Calculated properties

Formula	Space group	Case	Functional	Remark	Result
wurtzite GaN	-	Be interstitial defect, in the lowest form on its migration path	r2SCAN meta-GGA	a rival form or path lies close; not checked against measurements	lowest principal value of the elastic dipole tensor for q = +2, EF = E_VBM (positive = expansive) 9.2 eV; intermediate principal value of the elastic dipole tensor (positive = expansive) for charge state +2, Fermi level at the VBM 9.3 eV; largest elastic dipole eigenvalue at charge +2, Fermi energy at the valence-band maximum (positive if the lattice expands) 9.3 eV
monoclinic ZrO2	P21/c	interstitial N, in the lowest form on its migration path	HSE06 hybrid DFT	not checked against measurements	lowest principal value of the elastic dipole tensor for q = +3, EF = E_VBM (positive = expansive) 5.9 eV; intermediate principal value of the elastic dipole tensor (positive = expansive) for charge state +3, Fermi level at the VBM 14.5 eV; largest elastic dipole eigenvalue at charge +3, Fermi energy at the valence-band maximum (positive if the lattice expands) 16.9 eV
diamond (C)	-	substitutional N impurity, in its lowest form at each charge	r2SCAN meta-GGA	-	lowest eigenvalue of the elastic dipole tensor in charge state 0 (positive for lattice expansion) -3.4 eV; median of the three elastic dipole tensor eigenvalues for the defect with charge 0 (positive when the crystal tends to expand) -3.4 eV; largest eigenvalue of the defect force-dipole tensor at charge 0 (positive when the defect expands the lattice) 20.3 eV
monoclinic HfO2	-	F–N complex (F_O–N_O), in its lowest form at each charge	HSE06 hybrid DFT	the supercell may bias an open shell's anisotropy; unreliable, as a carrier is only weakly bound; not checked against measurements	lowest principal value of the elastic dipole tensor for q = -1, EF = E_VBM (positive = expansive) 1.3 eV; intermediate principal value of the elastic dipole tensor (positive = expansive) for charge state -1, Fermi level at the VBM 1.9 eV; largest elastic dipole eigenvalue at charge -1, Fermi energy at the valence-band maximum (positive if the lattice expands) 9.4 eV
β-Ga2O3	C2/m	Li on Ga's site next to Li on Ga's site, in its lowest form at each charge	HSE06 hybrid DFT	the supercell may bias an open shell's anisotropy; not checked against measurements	lowest principal value of the elastic dipole tensor for q = -1, EF = E_VBM (positive = expansive) -3.2 eV; intermediate principal value of the elastic dipole tensor (positive = expansive) for charge state -1, Fermi level at the VBM 5.0 eV; largest elastic dipole eigenvalue at charge -1, Fermi energy at the valence-band maximum (positive if the lattice expands) 15.5 eV
diamond cubic Si	-	substitutional Ni impurity, in its lowest form at each charge	r2SCAN meta-GGA	the spin is unsure	lowest principal value of the elastic dipole tensor for q = -2, EF = E_VBM (positive = expansive) -7.1 eV; intermediate principal value of the elastic dipole tensor (positive = expansive) for charge state -2, Fermi level at the VBM -6.4 eV; largest elastic dipole eigenvalue at charge -2, Fermi energy at the valence-band maximum (positive if the lattice expands) 0.9 eV
HfZrO4	Pc	Sc on Hf's site, an ordered alloy, in its lowest form at each charge	DD-r²SCAN	not checked against measurements	lowest principal value of the elastic dipole tensor for q = -1, EF = E_VBM (positive = expansive) -1.1 eV; intermediate principal value of the elastic dipole tensor (positive = expansive) for charge state -1, Fermi level at the VBM 2.5 eV; largest elastic dipole eigenvalue at charge -1, Fermi energy at the valence-band maximum (positive if the lattice expands) 3.0 eV
alpha-Ti	-	O interstitial defect, in the lowest form on its migration path	r2SCAN meta-GGA	the same calculation in PBEsol missed its lab check	algebraically smallest eigenvalue of Pij, the elastic dipole tensor (positive if the crystal expands) 2.0 eV; median of the three elastic dipole tensor eigenvalues (positive when the crystal tends to expand) 2.0 eV; P1 (elastic dipole principal values ordered P1 ≥ P2 ≥ P3, positive for dilatation of the crystal) 3.7 eV